Computed values

## Pt solute atom at the Σ3 (112) symmetric tilt grain boundary about [1-10] in fcc Rh, substituting on the most compressed Rh site, one solute atom per 0.71 nm²
r²SCAN results
remark: this method missed its lab check
impurity segregation energy with respect to the substitutional position in bulk Rh (negative = attractive): 0.02 eV